| compound | theory | total energy change from the initial state [eV] |
|---|---|---|
| Si: silicon with 2 Sb added and 1 Si removed, in charge state +1, structure 81d96f | r2SCAN | -0.19 |
| HfO2: monoclinic HfO2 with 1 C and 1 F added, and 3 O removed, in charge state −1, structure 7f0ef7 | r2SCAN | -0.81 |
| MgO: MgO with 1 B and 1 N added, and 2 Mg and 1 O removed, in charge state −2, structure 78d4f2 | PBEsol | -0.55 |
| SiC: 4H-SiC with 3 C added, in charge state +1, structure 6cff9d | PBEsol | -3.86 |
| SiO2: α-quartz with 2 B and 3 O added, in charge state −2, structure b60a63 | PBEsol | -2.40 |